Simulation summary

When Sc on Mg's site next to interstitial H in MgO [Fm-3m] (charge +1, spin 1/2, about C3v symmetry, nucleus: Mg with 1 H at 1.88 Å and 6 O at 2.04 to 2.24 Å, 1.88 Å from the atom with the most spin, mean of 3 alike) is calculated with DFT-HSE06 (remark: this charge is never the stable one; the isotropic part lacks core polarization), the isotropic ²⁵Mg hyperfine coupling a is 2.51 MHz and the axial ²⁵Mg hyperfine coupling b (A∥ = a + 2b) is -0.51 MHz. We ran PBEsol on HSE06 geometries on the complex formed by tin at a substitutional site and magnesium at a substitutional site (SnC–MgC) in diamond (carbon) (charge +1, spin 1/2, about Cs symmetry, nucleus: Mg with 9 C at 1.83 to 2.07 Å and 1 Sn at 2.26 Å, part of the defect, 3.71 Å from the atom with the most spin) (remark: the isotropic part lacks core polarization) and found that its isotropic ²⁵Mg hyperfine coupling a is 0.71 MHz and its axial ²⁵Mg hyperfine coupling b (A∥ = a + 2b) is -1.15 MHz.